Computed values

Compound & Space group & Case & Functional & Remark & Result \\
\hline
m-hafnium oxide & - & scandium substituting for hafnium (Sc$_\text{Hf}$), charge +1, spin 1, about C1 symmetry, nucleus: O with 1 Sc at 2.16 Å and 2 Hf at 2.16 to 2.23 Å, with the most spin & PBEsol on HSE06 geometries & a lower, rearranged state exists & a$_{iso}$(¹⁷O) -10.4 MHz; axial component of the ¹⁷O hyperfine tensor, (A∥ − A$_{iso}$)/2 -39.9 MHz; ¹⁷O quadrupole coupling constant -8.85 MHz; Voronoi atomic spin population ρ 0.543 electrons \\
monoclinic zirconia & P2$_1$/c & germanium substituting for zirconium paired with interstitial oxygen (Ge$_\text{Zr}$–O$_\text{i}$), charge +1, spin 1/2, about C1 symmetry, nucleus: O with 1 O at 1.32 Å and 2 Zr at 2.21 to 2.84 Å, part of the defect and with the most spin & DFT-HSE06 & - & a$_{iso}$(¹⁷O) -39.0 MHz; axial component of the ¹⁷O hyperfine tensor, (A∥ − A$_{iso}$)/2 -82.4 MHz; Voronoi atomic spin population ρ 0.463 electrons; atomic s spin population ρ$_s$ (PAW sphere) 0.008 electrons; p-projected spin magnetization within the atom's PAW sphere 0.388 electrons \\
ordered Hf$_{0.5}$Zr$_{0.5}$O$_2$ & Pc & fluorine substituting for oxygen paired with nitrogen substituting for oxygen (F$_\text{O}$–N$_\text{O}$), polar orthorhombic phase, Hf and Zr in alternate (001) planes, charge -1, spin 1/2, on the O site with 1 Hf and 2 Zr at a mean 2.11 Å and the O site with 2 Hf and 2 Zr at a mean 2.19 Å, about C1 symmetry, nucleus: O with 2 Hf at 2.13 to 2.18 Å and 2 Zr at 2.14 to 2.18 Å, 2.18 Å from the atom with the most spin & DD-PBE0 on HSE06 geometries & - & a$_{iso}$(¹⁷O) -1.96 MHz; axial component of the ¹⁷O hyperfine tensor, (A∥ − A$_{iso}$)/2 -6.55 MHz; ¹⁷O quadrupole coupling constant -0.79 MHz; Voronoi atomic spin population ρ 0.080 electrons \\
monoclinic gallium oxide & - & beryllium substituting for gallium paired with iron substituting for gallium (Be$_\text{Ga}$–Fe$_\text{Ga}$), charge -1, spin 5/2, on the Ga site with 4 O at a mean 1.84 Å and the Ga site with 6 O at a mean 2.00 Å, about C1 symmetry, nucleus: O with 2 Ga at 1.83 Å and 1 Fe at 1.97 Å, 1.97 Å from the atom with the most spin & r2SCAN on HSE06 geometries & in a test radical the isotropic part was over 25% off the all-electron value & a$_{iso}$(¹⁷O) -18.3 MHz; axial component of the ¹⁷O hyperfine tensor, (A∥ − A$_{iso}$)/2 -2.03 MHz \\
alpha-quartz silica & P3$_2$21 & gallium substituting for silicon paired with phosphorus substituting for silicon (Ga$_\text{Si}$–P$_\text{Si}$), charge +1, spin 1/2, about C1 symmetry, nucleus: O with 1 Si at 1.69 Å and 1 Ga at 1.92 Å, with the most spin & r2SCAN on HSE06 geometries & HSE06, which gave the structure, may spread the hole too far; in a test radical the isotropic part was over 25% off the all-electron value & a$_{iso}$(¹⁷O) -79.5 MHz; axial component of the ¹⁷O hyperfine tensor, (A∥ − A$_{iso}$)/2 -102 MHz \\
corundum (alumina) & - & hafnium substituting for aluminum paired with interstitial hydrogen (Hf$_\text{Al}$–H$_\text{i}$), charge -1, spin 1/2, about C1 symmetry, nucleus: O with 3 Al at 1.83 to 1.88 Å and 1 Hf at 2.07 Å, 2.07 Å from the atom with the most spin & PBEsol on HSE06 geometries & - & a$_{iso}$(¹⁷O) -6.42 MHz; axial component of the ¹⁷O hyperfine tensor, (A∥ − A$_{iso}$)/2 -4.88 MHz; ¹⁷O quadrupole coupling constant 2.26 MHz; Voronoi atomic spin population ρ 0.052 electrons \\
hafnon (hafnium silicate) & - & antisite silicon on the hafnium sublattice paired with antisite silicon on the hafnium sublattice (Si$_\text{Hf}$–Si$_\text{Hf}$), charge +2, spin 1, about C1 symmetry, nucleus: O with 1 Si at 1.67 Å and 1 Hf at 2.16 Å, 2.84 Å from the atom with the most spin & DD-PBE0 on HSE06 geometries & - & a$_{iso}$(¹⁷O) -29.2 MHz; axial component of the ¹⁷O hyperfine tensor, (A∥ − A$_{iso}$)/2 -63.8 MHz; ¹⁷O quadrupole coupling constant -13.8 MHz; Voronoi atomic spin population ρ 0.836 electrons \\
rock-salt magnesium oxide & - & nitrogen substituting for oxygen paired with interstitial hydrogen (N$_\text{O}$–H$_\text{i}$), charge +1, spin 1/2, about Cs symmetry, nucleus: O with 6 Mg at 2.10 to 2.12 Å, 2.96 Å from the atom with the most spin, mean of 2 alike & r2SCAN on HSE06 geometries & in a test radical the isotropic part was over 25% off the all-electron value & a$_{iso}$(¹⁷O) -1.33 MHz; axial component of the ¹⁷O hyperfine tensor, (A∥ − A$_{iso}$)/2 -2.78 MHz \\
wurtzite zinc oxide & P6$_3$mc & palladium substituting for zinc (Pd$_\text{Zn}$), charge +1, spin 3/2, about C3v symmetry, nucleus: O with 4 Zn at 1.96 to 1.97 Å, 5.0 Å from the atom with the most spin, mean of 3 alike & DD-PBE0 on HSE06 geometries & - & a$_{iso}$(¹⁷O) -0.68 MHz; axial component of the ¹⁷O hyperfine tensor, (A∥ − A$_{iso}$)/2 -0.45 MHz; ¹⁷O quadrupole coupling constant -0.19 MHz; Voronoi atomic spin population ρ 0.006 electrons \\
anatase (titanium dioxide) & - & cobalt substituting for titanium (Co$_\text{Ti}$), charge 0, spin 1/2, about C2v symmetry, nucleus: O with 3 Ti at 1.93 to 1.98 Å, 3.83 Å from the atom with the most spin, mean of 4 alike & PBEsol on HSE06 geometries & a lower, rearranged state exists & a$_{iso}$(¹⁷O) -1.39 MHz; axial component of the ¹⁷O hyperfine tensor, (A∥ − A$_{iso}$)/2 -1.95 MHz; ¹⁷O quadrupole coupling constant -0.88 MHz; Voronoi atomic spin population ρ 0.012 electrons \\
A-lanthanum oxide & - & carbon substituting for oxygen (C$_\text{O}$), charge 0, spin 1, on the O site with 6 La at a mean 2.73 Å, about C2h symmetry, nucleus: O with 4 La at 2.37 to 2.43 Å, 3.14 Å from the atom with the most spin, mean of 4 alike & DFT-HSE06 & - & a$_{iso}$(¹⁷O) -2.16 MHz; axial component of the ¹⁷O hyperfine tensor, (A∥ − A$_{iso}$)/2 -1.53 MHz; ¹⁷O quadrupole coupling constant -0.47 MHz; EFG asymmetry (V$_{xx}$ − V$_{yy}$)/V$_{zz}$ 0.14; Voronoi atomic spin population ρ 0.026 electrons; atomic s spin population ρ$_s$ (PAW sphere) 0.001 electrons \\
tetragonal germanium dioxide & - & arsenic substituting for germanium paired with fluorine substituting for oxygen (As$_\text{Ge}$–F$_\text{O}$), charge +1, spin 1/2, about Cs symmetry, nucleus: O with 2 Ge at 1.86 to 1.93 Å and 1 As at 1.90 Å, 1.9 Å from the atom with the most spin & r2SCAN on HSE06 geometries & this charge is never the stable one; in a test radical the isotropic part was over 25% off the all-electron value & a$_{iso}$(¹⁷O) -97.9 MHz; axial component of the ¹⁷O hyperfine tensor, (A∥ − A$_{iso}$)/2 -19.1 MHz \\
bixbyite In2O3 & Ia-3 & N on O's site next to N on O's site, charge +2, spin 1, about C2 symmetry, nucleus: O with 4 In at 2.13 to 2.25 Å, 3.5 Å from the atom with the most spin, mean of 2 alike & PBEsol on HSE06 geometries & - & a$_{iso}$(¹⁷O) -2.94 MHz; axial component of the ¹⁷O hyperfine tensor, (A∥ − A$_{iso}$)/2 -1.19 MHz; ¹⁷O quadrupole coupling constant 1.69 MHz; Voronoi atomic spin population ρ 0.015 electrons \\
cubic yttrium oxide & - & germanium substituting for yttrium paired with germanium substituting for yttrium (Ge$_\text{Y}$–Ge$_\text{Y}$), charge +1, spin 1/2, on the Y site with 6 O at a mean 2.28 Å and the Y site with 6 O at a mean 2.28 Å, about C1 symmetry, nucleus: O with 1 Ge at 1.82 Å and 2 Y at 2.26 to 2.32 Å, 1.82 Å from the atom with the most spin & DFT-HSE06 & this charge is never the stable one & a$_{iso}$(¹⁷O) -47.6 MHz; axial component of the ¹⁷O hyperfine tensor, (A∥ − A$_{iso}$)/2 -15.2 MHz; ¹⁷O quadrupole coupling constant -5.42 MHz; EFG asymmetry (V$_{xx}$ − V$_{yy}$)/V$_{zz}$ 0.33; Voronoi atomic spin population ρ 0.092 electrons; atomic s spin population ρ$_s$ (PAW sphere) 0.006 electrons \\